| crystal | symmetry | case | theory | remark | result |
|---|---|---|---|---|---|
| Al substituting for one Si atom at a depth of 4.4 Å in Si-terminated tetragonal MoSi2(112) | - | - | rev-vdW-DF2 | - | height h of Al above the top atoms of the bare surface -4.33 Å; distance of Al from the ideal lattice position 0.03 Å; nearest Al–Si separation 2.61 Å; nearest Al–Mo separation 2.64 Å; Al Bader charge 1.66 e; largest atomic displacement in the host lattice 0.08 Å |
| the first transition state in the aqueous cleavage of the B-O bond of B(OH)2-OSi(OH)3 (a cluster model of borosilicate glass) by HCl | - | 3 further explicit waters, etchant at 1 mol/L, its parts already together, associative path; at this point: B-Cl forms | B3LYP-D4/C-PCM | - | B–O distance to the leaving group 1.386 Å; imaginary frequency magnitude 124 cm-1; d(B–Cl) of the forming bond 2.554 Å; ∠(forming bond, bond to LG) 98 degrees |
| wurtzite AlN co-doped with Zn (8.33% of cation sites) and Si (8.33% of cation sites) | - | +2% biaxially strained (0001) film, disorder represented by a single Al40Zn4Si4N48 SQS, concerted polarization flip through the flat-layered hexagonal structure | HSE06 on r2SCAN+rVV10 geometries | - | computed bandgap (at the transition state) 4.44 eV |
| amorphous InGaZnO4 containing one interstitial O2 molecule | - | charge -2, as a peroxide ion, with O bonded to Ga at 1.97 Å, Zn at 2.09 Å, Zn at 2.25 Å, and O bonded to In at 2.22 Å, In at 2.27 Å, Zn at 2.37 Å | r2SCAN meta-GGA | a learned potential made the glass | distance between the two bonded oxygen atoms 1.476 Å; highest harmonic wavenumber of the defect with the host atoms frozen 879 cm-1; average Bader charge of those O atoms -0.72 e |
| shorted PbTiO3 FeCAP (P4mm phase, (001) orientation) with RuO2-terminated SrRuO3(001) on both sides | - | 17 cation layers, PbO-terminated, -3% biaxial strain, cubic perovskite SrRuO3 strained to match the film, abrupt interfaces, single domain | TASK on r2SCAN+rVV10 geometries | not checked against measurements; sensitive to spin; carriers spilled into the film in r2SCAN+rVV10, so barriers and fields reflect a pinned band edge, not the interface | out-of-plane electric field E_z inside the film (negative if antiparallel to P) -6.5 MV/cm |
| the aqueous oxidation of the Si-Si bond of Si(OSiH3)2(SiH3)-SiH3 (a cluster model of silicon under its native oxide) by peracetic acid | - | 3 further explicit waters, etchant at 1 mol/L, multistep oxidation | ωB97M-V/SMD//B3LYP-D4 | this method missed its lab check | activation free energy at 25 °C (largest rise from the reactants or any earlier minimum) 88.1 kJ mol⁻¹; decadic logarithm of the Eyring–Polanyi rate per bond in s⁻¹ at 25 °C with etchant at 1 mol dm⁻³ -2.6; log10 of the bimolecular Eyring rate constant per bond (L mol⁻¹ s⁻¹, 25 °C, dilute limit) -2.6 |
| atomic Ru bound to the oxygen-modified Ru(0001) surface (9.8 O adatoms per nm²) | - | simulation cell of 1.02 nm² in the surface plane | rev-vdW-DF2 | this method missed its lab check on clean surfaces; the layer rearranges into a higher form than its reference, and a lower one may exist | formation energy with solid elemental Ru as reference 2.04 eV; ΔΔE_ads vs. clean surface (positive = weaker binding) 0.70 eV |
| OH-terminated amorphous SiO2 (4.1 OH nm⁻²) | - | reaction [C2H3O2]* + MoO2Cl2 → Cl* + [C2H3O2]MoO2Cl at a full inhibitor layer of acetic acid (bound by AcOH + OH* → C2H3O2* + H2O; 3.4 per nm²), lateral cell area: 1.45 nm² | ωB97M-V//r2SCAN+rVV10 | not checked against measurements; one patch of a glass that a learned potential made; the slab has a lower form | energy of the separated products relative to the separated reactants 0.32 eV |
| TiN(100) (clean surface) | - | Mo(C6H6)2 adsorbed on a full inhibitor layer of aniline (bound by aniline → C6H6N* + ½ H2; 4.5 per nm²), lateral cell area: 1.78 nm² | r2SCAN+rVV10 | - | shortest distance from the molecule's C to an inhibitor's H 2.65 Å; height of the precursor Mo atom above the topmost heavy atom of the undisturbed layer 3.8 Å; Bader charge of the adsorbate 0.19 e |
| clean monoclinic HfO2(-111) slab | - | surface Hf atom (bonded to 6 O, and to Br of the adsorbate; 1.3 Å below the adsorbate-free surface's top heavy atom) beside reacted HBr (split into Br (on Hf) and H (on O)), coverage = 0.76/nm2 | HSE06 ΔSCF on r2SCAN+rVV10 geometries | its lab check passed, but had no case like this; other products may be lower; less sure for a transition metal in a compound | Hf 4f7/2 BE shift from the substrate signal 0.09 eV |
| anatase TiO2(101) without adsorbates | - | etch step CH3Cl(g) → CH3 (on 1 O) + Cl (on 1 Ti) (CH3Cl breaking its C-Cl bond), lateral cell area of 1.16 nm² | ωB97M-V//r2SCAN+rVV10 | not checked against measurements | activation energy from the adsorbed state 1.75 eV; TS energy relative to separated reactants 1.14 eV; barrier height for the reverse reaction 1.91 eV; max_(i<j) (E_j − E_i) along the reaction path 1.75 eV |
| Al2O3 on (0001) GaN | - | Al atom (bonded to 1 H at 1.80 Å and 5 O at 1.87 to 2.03 Å; bonded to the added H; 4.2 Å into the amorphous Al2O3 from the interface at the N face (000-1) of GaN) at interstitial H (charge -1; 5.0 Å into the amorphous Al2O3 from the interface at the N face (000-1) of GaN) in a stack | r2SCAN ΔSCF on HSE06 geometries | atoms' shifts narrowly missed their lab check; one small model of the interface; the glass has partly ordered; the frozen core made Al's shifts 12% off in test molecules | change in the same atom's Al 2p binding energy on introducing the defect -0.80 eV |
| gas-phase reaction between BCl3 and SiF2 yielding the insertion product BCl2SiClF2 | - | - | PBE0-D3(BJ)//ωB97X-D3(BJ) | - | enthalpy of reaction at 298 K -151.1 kJ mol⁻¹ |
| Cl⁻ production by DEA to gas-phase IrCl2Br with IrClBr as the neutral fragment | - | - | ωB97M-V//ωB97X-D3(BJ) | not checked against measurements | 0 K thermochemical limit for the reaction -1.18 eV |
| diamond cubic Si | - | complex of an interstitial C atom and an interstitial H atom, total spin moment of 1 μB in the 0 charge state and 0 μB in the -1 charge state | DD-r2SCAN | such values missed their lab check | PL FWHM (0 K, hole capture, initial charge -1) 0.15 eV |
| CF adsorbed on Rh(111) | - | - | optB88-vdW//rev-vdW-DF2 | the same calculation in rev-vdW-DF2 missed its lab check | formation energy relative to CH4(g), HF(g) and H2(g) 1.11 eV |
| isolated neutral O–Si atom pair | - | energies in the center-of-mass system, classical scattering by the repulsive branch of the lowest state identified | scalar-relativistic Hartree-Fock | not checked against measurements | transport cross-section σ_tr at E = 100 eV 2.06 Å²; transport cross-section σ_tr at E = 300 eV 1.07 Å²; transport cross-section σ_tr at E = 1000 eV 0.444 Å²; transport cross-section σ_tr at E = 3000 eV 0.175 Å² |
| vacant Hf site on the Hf/Si-terminated (110) facet of HfSi (structure type FeB) | - | ideal bulk termination | GGA-PBEsol | not checked against measurements; another, rearranged cut of this plane is lower; this ideal face wouldn't be stable in equilibrium | effective energy of formation at 300 °C with respect to the bulk stoichiometric crystal -0.09 eV |
| polar orthorhombic (Pca21) HfO2 with Sc on 3.12% of the cation sites and Ta on 3.12% of the cation sites | - | at zero stress, one Hf30ScTaO64 SQS realization, spatially uniform switching, roles of polar and spacer layers exchanged | r2SCAN+rVV10 | - | mean anion displacement relative to the cations 0.571 Å; Z* of an anion averaged over its travel -1.95 e |
| NO adsorbed on Ir(111) | - | simulation cell of 1.03 nm² in the surface plane | RPBE//rev-vdW-DF2 | - | average E_ads at 15.5 adsorbates/nm², negative for exothermic adsorption -0.84 eV |
| W | Im-3m | ledge along [1-11] on the (110)-oriented surface, non-reconstructed (4 3 -1) vicinal slab, 1 ML step height, 9.0 Å terrace width | RPBE on rescaled PBEsol geometries | the same calculation in r2SCAN+rVV10 missed its lab check | step formation energy E_step per unit cell along the step 481 meV; E_step per unit length 173.7 meV/Å |
| the aqueous half-reaction [MoO3F(OH)(H2O)]²⁻ + e⁻ ⇌ [MoO2F(OH)3]³⁻ | - | - | r2SCAN-D4/SMD//B3LYP-D4 with 12 explicit outer waters | the method's mean absolute error on like measurements is 0.30 V | standard potential E° vs. SHE -1.10 V |
| non-crystalline In–Ga–Zn oxide with [In]:[Ga]:[Zn] = 4:2:3 | - | O atom (neighbours Zn at 1.93 Å (which has 4 O), Zn at 1.96 Å (5 O), In at 2.12 Å (5 O), Zn at 2.32 Å (5 O)), pristine structure from quench run 4 | r2SCAN ΔSCF | not checked against measurements; a learned potential made the glass | E_B(O 1s) − ⟨E_B(O 1s, defect-free film)⟩ -0.66 eV |
| non-crystalline In–Ga–Zn oxide with [In]:[Ga]:[Zn] = 4:1:1 | - | O atom (bonded to 3 In and 1 Ga at 2.03 to 2.39 Å), pristine structure from quench run 4 | LAK on r2SCAN geometries | such values missed their lab check; a learned potential made the glass | nuclear quadrupole coupling constant C_Q of ¹⁷O 1.41 MHz |